Simulation summary

compound; case; functional; remark; relative weight of the specified vibration in the band [%]
alpha-cristobalite SiO2 (101) surface carrying 4.9 × 10¹⁴ single silanols/cm²; "band of the bend of OH bonded to Si (mixed with the rock of CH3 bonded to N; antisymmetric N-C stretch of CH3 bonded to N; the higher in wavenumber of 2 such; one mode per cell) at the reacting site before the step O-Hf(C5H5)(NMe2)2* → O-HfH(C5H5)(NMe2)* + MeN=CH2 (earlier: HfCp(NMe2)3 binds at O-H and loses NMe2 as HNMe2), in-plane cell area of 1.6 nm²"; r2SCAN+rVV10; -; 49
Ge(100)-(2×1), with one H on each dimer atom; "band of the antisymmetric deformation of CH3 bonded to N (mixed with the antisymmetric deformation of CH3 bonded to C; 2 modes per cell) at the reacting site after the step Ge-H* + Hf(NEtMe)4 → Ge-NEtMe* + HfH(NEtMe)3, 1.3 nm² cell"; r2SCAN+rVV10; the product may have lower forms; 68
bare Ir(111); "band of the skeletal bend at CH bonded to two C, Ir and Pt (the higher in wavenumber of 2 such; one mode per cell) at the reacting site after the step Pt(MeCp)Me3 → C9H15Pt* + H* (Pt(MeCp)Me3 dissociates at a C-H bond of the ring's methyl), 1.0 nm² cell"; r2SCAN+rVV10; the product may have lower forms; 21